trigonal Sr2LaFe3O9 (P-3m1) was studied in r2SCAN+U, where its EFG Vzz (Sr) equals 1.23 ×10²¹ V/m², its asymmetry parameter of the electric field gradient at Sr equals 0.00, its Sr NQCC (absolute value) equals 9.11 MHz, its highest zero-field quadrupole resonance frequency of the Sr nuclei equals 1.52 MHz, its EFG Vzz (La) equals -4.16 ×10²¹ V/m² and its asymmetry parameter of the electric field gradient at La equals 0.00.
rhombohedral GaSn4Sb5 (R3m) was studied in r2SCAN+rVV10, where its EFG Vzz (Ga) equals -2.06 ×10²¹ V/m², its asymmetry parameter of the electric field gradient at Ga equals 0.00, its Ga NQCC (absolute value) equals 8.51 MHz and its highest zero-field quadrupole resonance frequency of the Ga nuclei equals 4.25 MHz.
C9H8MnO6 (P21) was studied in r2SCAN+rVV10, where its EFG Vzz (Mn) equals 2.04 ×10²¹ V/m², its asymmetry parameter of the electric field gradient at Mn equals 0.56, its Mn NQCC (absolute value) equals 16.3 MHz and its highest zero-field quadrupole resonance frequency of the Mn nuclei equals 4.62 MHz.
tetragonal Ta3Ru5B2 (P4/mbm) was studied in r2SCAN, where its EFG Vzz (B) equals -0.19 ×10²¹ V/m², its asymmetry parameter of the electric field gradient at B equals 0.29, its B NQCC (absolute value) equals 0.189 MHz and its highest zero-field quadrupole resonance frequency of the B nuclei equals 0.096 MHz.
orthorhombic Ba2NiRhSn4 (Amm2) was studied in r2SCAN, where its EFG Vzz (Ni) equals 1.50 ×10²¹ V/m², its asymmetry parameter of the electric field gradient at Ni equals 0.07, its Ni NQCC (absolute value) equals 5.89 MHz, its highest zero-field quadrupole resonance frequency of the Ni nuclei equals 2.95 MHz, its EFG Vzz (Rh) equals -3.12 ×10²¹ V/m² and its asymmetry parameter of the electric field gradient at Rh equals 0.13.
Within r2SCAN, orthorhombic Sr2Zn3Al (Fmmm) is found to have an EFG Vzz (Al) of 1.63 ×10²¹ V/m², an asymmetry parameter of the electric field gradient at Al of 0.24, an Al NQCC (absolute value) of 5.79 MHz and a highest zero-field quadrupole resonance frequency of the Al nuclei of 1.72 MHz.
Within r2SCAN, orthorhombic Cs2CdSn (Cmcm) is found to have an EFG Vzz (Sn) of -4.63 ×10²¹ V/m² and an asymmetry parameter of the electric field gradient at Sn of 0.83.
Within r2SCAN, monoclinic Ca2LaPt2 (P21/m) is found to have an EFG Vzz (La) of 4.57 ×10²¹ V/m², an asymmetry parameter of the electric field gradient at La of 0.32, a La NQCC (absolute value) of 22.8 MHz and a highest zero-field quadrupole resonance frequency of the La nuclei of 4.83 MHz.
Within r2SCAN, tetragonal YGaGe (I41md) is found to have an EFG Vzz (Y) of 0.72 ×10²¹ V/m², an asymmetry parameter of the electric field gradient at Y of 0.81, an EFG Vzz (Ga) of -2.65 ×10²¹ V/m², an asymmetry parameter of the electric field gradient at Ga of 0.30, a Ga NQCC (absolute value) of 11.0 MHz and a highest zero-field quadrupole resonance frequency of the Ga nuclei of 5.57 MHz.
monoclinic LiTlTc2O8 (C2/m) was studied in r2SCAN, where its EFG Vzz (Li) equals -0.048 ×10²¹ V/m², its asymmetry parameter of the electric field gradient at Li equals 0.31, its Li NQCC (absolute value) equals 0.047 MHz, its highest zero-field quadrupole resonance frequency of the Li nuclei equals 0.024 MHz, its EFG Vzz (Tl) equals -10.8 ×10²¹ V/m² and its asymmetry parameter of the electric field gradient at Tl equals 0.11.
Within r2SCAN, orthorhombic Sm(OH)2Cl (Pnma) is found to have an EFG Vzz (Cl) of -4.52 ×10²¹ V/m², an asymmetry parameter of the electric field gradient at Cl of 0.52, a Cl NQCC (absolute value) of 8.92 MHz and a highest zero-field quadrupole resonance frequency of the Cl nuclei of 4.66 MHz.
triclinic KHg2SeBr8 (P-1) was studied in r2SCAN+rVV10, where its EFG Vzz (K) equals -2.21 ×10²¹ V/m², its asymmetry parameter of the electric field gradient at K equals 0.47, its K NQCC (absolute value) equals 3.23 MHz, its highest zero-field quadrupole resonance frequency of the K nuclei equals 1.67 MHz, its EFG Vzz (Se) equals -46.4 ×10²¹ V/m² and its asymmetry parameter of the electric field gradient at Se equals 0.07.
Within r2SCAN, monoclinic Ba3BiPd2O9 (C2/c) is found to have an EFG Vzz (Bi) of 2.59 ×10²¹ V/m², an asymmetry parameter of the electric field gradient at Bi of 0.66, a Bi NQCC (absolute value) of 26.4 MHz and a highest zero-field quadrupole resonance frequency of the Bi nuclei of 4.24 MHz.
hexagonal HfVInC (P-6m2) was studied in r2SCAN, where its EFG Vzz (Hf) equals 14.9 ×10²¹ V/m², its asymmetry parameter of the electric field gradient at Hf equals 0.00, its Hf NQCC (absolute value) equals 1217 MHz, its highest zero-field quadrupole resonance frequency of the Hf nuclei equals 261 MHz, its EFG Vzz (V) equals 0.20 ×10²¹ V/m² and its asymmetry parameter of the electric field gradient at V equals 0.00.
Within r2SCAN, tetragonal Ag4SnSb (P4mm) is found to have an EFG Vzz (Sn) of -7.75 ×10²¹ V/m², an asymmetry parameter of the electric field gradient at Sn of 0.01, an EFG Vzz (Sb) of -3.96 ×10²¹ V/m², an asymmetry parameter of the electric field gradient at Sb of 0.01, a Sb NQCC (absolute value) of 51.9 MHz and a highest zero-field quadrupole resonance frequency of the Sb nuclei of 15.6 MHz.
Within r2SCAN+U, monoclinic CaMn3O(PO4)3 (P21/m) is found to have an EFG Vzz (Ca) of -3.44 ×10²¹ V/m², an asymmetry parameter of the electric field gradient at Ca of 0.51, a Ca NQCC (absolute value) of 3.39 MHz and a highest zero-field quadrupole resonance frequency of the Ca nuclei of 0.707 MHz.
hexagonal ScRhGa (P-62m) was studied in r2SCAN, where its EFG Vzz (Sc) equals -0.87 ×10²¹ V/m², its asymmetry parameter of the electric field gradient at Sc equals 0.98, its Sc NQCC (absolute value) equals 4.62 MHz, its highest zero-field quadrupole resonance frequency of the Sc nuclei equals 0.887 MHz, its EFG Vzz (Ga) equals -1.86 ×10²¹ V/m² and its asymmetry parameter of the electric field gradient at Ga equals 0.75.
Within r2SCAN, Y5In2O (Pnma) is found to have an EFG Vzz (O) of 1.33 ×10²¹ V/m², an asymmetry parameter of the electric field gradient at O of 0.31, an O NQCC (absolute value) of 0.826 MHz and a highest zero-field quadrupole resonance frequency of the O nuclei of 0.243 MHz.
CHKN4O (P21/c) was studied in r2SCAN+rVV10, where its EFG Vzz (K) equals -1.62 ×10²¹ V/m², its asymmetry parameter of the electric field gradient at K equals 0.40, its K NQCC (absolute value) equals 2.36 MHz, its highest zero-field quadrupole resonance frequency of the K nuclei equals 1.21 MHz, its EFG Vzz (C) equals 1.65 ×10²¹ V/m² and its asymmetry parameter of the electric field gradient at C equals 0.97.
Within r2SCAN+U, Li6CuB4O10 (P1) is found to have an EFG Vzz (Cu) of -11.5 ×10²¹ V/m², an asymmetry parameter of the electric field gradient at Cu of 0.21, a Cu NQCC (absolute value) of 61.0 MHz and a highest zero-field quadrupole resonance frequency of the Cu nuclei of 30.7 MHz.
orthorhombic EuNi5P3 (Cmcm) was studied in r2SCAN, where its EFG Vzz (Eu) equals 2.40 ×10²¹ V/m², its asymmetry parameter of the electric field gradient at Eu equals 0.03, its Eu NQCC (absolute value) equals 52.3 MHz and its highest zero-field quadrupole resonance frequency of the Eu nuclei equals 15.7 MHz.
CoMnCrO4 (P4122) was studied in r2SCAN+U, where its EFG Vzz (Co) equals -1.76 ×10²¹ V/m², its asymmetry parameter of the electric field gradient at Co equals 0.52, its Co NQCC (absolute value) equals 17.9 MHz, its highest zero-field quadrupole resonance frequency of the Co nuclei equals 3.72 MHz, its EFG Vzz (Mn) equals -5.25 ×10²¹ V/m² and its asymmetry parameter of the electric field gradient at Mn equals 0.37.
cubic ScFe4Ru (F-43m) was studied in r2SCAN, where its EFG Vzz (Sc) equals 0.00 ×10²¹ V/m², its EFG Vzz (Fe) equals -5.93 ×10²¹ V/m², its asymmetry parameter of the electric field gradient at Fe equals 0.00 and its EFG Vzz (Ru) equals 0.00 ×10²¹ V/m².
monoclinic BaSr5Ga4 (C2/m) was studied in r2SCAN, where its EFG Vzz (Ba) equals 12.1 ×10²¹ V/m², its asymmetry parameter of the electric field gradient at Ba equals 0.92, its Ba NQCC (absolute value) equals 69.0 MHz and its highest zero-field quadrupole resonance frequency of the Ba nuclei equals 39.1 MHz.